Calculated properties

Formula & Space group & Theory & Result \\
\hline
monoclinic (ClO₂)BF₄ & #9 & r2SCAN+rVV10 & C44 11.0 GPa; C55 22.8 GPa; C66 7.5 GPa; C15 7.1 GPa; C25 1.5 GPa; C35 10.2 GPa \\
La2Ni3P4 & P-4m2 & r²SCAN & C11 230 GPa; C12 81.9 GPa; C13 81.4 GPa; C33 193 GPa; C44 88.6 GPa; C66 78.1 GPa \\